First-principles data

formula, system, functional, remark, result
CC(O)CHCO adsorbed on Ru(10-11), -, rev-vdW-DF2, this method missed its lab check, "formation energy (against CH4(g), H2O(g) and H2(g)) 3.97 eV"
CH3C(C)CH/Mo(110), -, RPBE//rev-vdW-DF2, the same calculation in rev-vdW-DF2 missed its lab check, formation energy (against CH4(g) and H2(g)) 3.79 eV
IrF(ads) on B-precovered Ir(211) with an B areal density of 16.4 × 10^14 cm⁻², 1.09 nm² of surface per periodic cell, RPBE//rev-vdW-DF2, the same calculation in rev-vdW-DF2 missed its lab check on clean surfaces, "formation energy (against Ir(s), HF(g) and H2(g)) -0.79 eV; change in adsorption energy from the clean surface (positive if weaker) -0.63 eV"
molecular N2 interstitial defect in a-InGaZnO4 cooled at a rate of 3 K ps⁻¹, "site beside a cavity, molecular N2 when q = 0, metal-bonded through only one N, N–In bond length 2.54 Å, n-type limit with EF at the CBM, vs. N2 gas", HISS, a learned potential made the glass; not checked against measurements; without dispersion; one site in one model, formation energy (charge 0) 1.32 eV
B2 adsorbed on Al-terminated RuAl(100), -, rev-vdW-DF2, this method missed its lab check, formation energy (against BH3(g) and H2(g)) 0.01 eV
cyclo-CCHCH2CHCHCH adsorption structure on Co(0001), -, r2SCAN+rVV10//rev-vdW-DF2, the same calculation in rev-vdW-DF2 missed its lab check, formation energy (against CH4(g) and H2(g)) 6.73 eV
Mo((CH3)3CN)2(HN(CH3)2)(NH2) adsorbed on Mo/N-terminated β-Mo2N(001), -, rev-vdW-DF2, this method missed its lab check; the program warned about an electronic state, "formation energy (against Mo(s), CH4(g), NH3(g) and H2(g)) 3.37 eV"
Al(N(CH3)2)3F adsorbed on Al-terminated γ-TiAl(110), -, rev-vdW-DF2, this method missed its lab check, "formation energy (against Al(s), CH4(g), NH3(g), HF(g) and H2(g)) 0.58 eV"
interstitial O in a non-crystalline In-Ga-Zn mixed oxide (In:Ga:Zn = 1:3:2 by moles of metal), "peroxide configuration when the defect charge is 0, one O coordinated by Ga (1.87 Å) and two Zn (2.06, 2.44 Å), the other by two Zn (1.94, 1.99 Å), Fermi energy at the conduction band edge, relative to ½O2", HISS, "a learned potential made the glass; not checked against measurements, and a related check on crystals missed; a single hole may be bound too weakly; one site in one model", formation energy (charge -1) 0.40 eV
Ti(CH3C(CH3)O) adspecies on (100)-oriented TiN ending in a mixed N/Ti layer, -, r2SCAN+rVV10//rev-vdW-DF2, the same calculation in rev-vdW-DF2 missed its lab check, "formation energy (against Ti(s), CH4(g), H2O(g) and H2(g)) 2.65 eV"
adsorbed CH2NH2 on Si-terminated Mo3Si(110), -, optB88-vdW//rev-vdW-DF2, the same calculation in rev-vdW-DF2 missed its lab check, "formation energy (against CH4(g), NH3(g) and H2(g)) 0.24 eV"
chain-C6 adsorbed on Al/Co-terminated CoAl(110), chain-C6: a chain of bare carbon atoms, rev-vdW-DF2, this method missed its lab check, formation energy (against CH4(g) and H2(g)) 9.91 eV